ScInCl4Br2 (space group C2) by DFT (r2SCAN) (remark: doubtful: it includes the strain energy of another functional's geometry) => ΔE_mix vs. C2/m ScCl2Br and C2/m InCl2Br 9.950 meV atom⁻¹
SrCaAg4S4 (space group C2/m) by MS-B86bl => average electron effective mass 0.19 mₑ